Q: What does r2SCAN give for wakefieldite (yttrium orthovanadate)?
A: The off-diagonal fraction κOD/κL at 600 K (BTE, r2SCAN) is 13 %, the lattice thermal conductivity anisotropy ratio κ_max/κ_min at 600 K (BTE, r2SCAN) is 1.42, the smallest principal value of the lattice thermal conductivity tensor at 600 K from the Boltzmann transport equation with r²SCAN is 4.04 W m⁻¹ K⁻¹, the mean relative spectral width of the phonon modes at 600 K from Boltzmann transport theory at the r²SCAN level is 4.1 %, the largest eigenvalue of κ_lat (r2SCAN, phonon BTE, T = 600 K) is 5.73 W m⁻¹ K⁻¹ and the phonon mean free path at which the normalized cumulative κL reaches 0.5 (BTE with r2SCAN, T = 600 K) is 10.1 nm.